Computed values

Formula, Symmetry, Case, Method, Result
ordered Ta0.75Nb0.25Co3, "P-6m2, no. 187", "neutral Ta vacancy defect (VTa) (site 2 of 2), 48-site supercell", GGA-PBEsol, DOS near EF (about ±0.4 eV) 1.247 states/eV per atom; DOS spin polarization near EF -6.41 %; total magnetic moment per cell 7.539 Bohr magnetons; maximum atom-resolved spin moment 0.903 Bohr magnetons
Al2FeTi, "F-43m, no. 216", -, vdW-DF2, volume per atom 14.0 Å³ per atom
MgZr2(10-11) slab, "C2/m, no. 12", 13.7 Å thick layer, r²SCAN, specific surface energy 1.45 J m⁻²
Co2Ge2VW, "Pmn21, no. 31", -, MACE-MPA-0 (machine-learned potential), formation energy per atom -0.17 eV/atom
Au2AgZn, R-3m, -, GGA-PBEsol, DOS near EF (about ±0.2 eV) 0.255 states/eV per atom; avg. Fermi velocity vF 11.72 10⁵ m/s
Fe6N2NiPt, "Fm-3m, no. 225", -, GGA-PBEsol, enthalpy of mixing ΔH_mix from the Pm-3m end members Fe3PtN and Fe3NiN 3.995 meV atom⁻¹; polycrystalline transverse sound velocity 3.279 km/s; Debye temperature from elastic wave velocities 495.4 K
Ni3Sr2(110) slab, "Cmce, no. 64", 6.7 Å thick layer, HSE, DOS near EF (about ±0.4 eV) 0.515 states/eV per atom
SrMg6Al2, P4/mmm, "neutral B interstitial, 72-atom cell", WC, DOS near EF (about ±0.4 eV) 0.429 states/eV per atom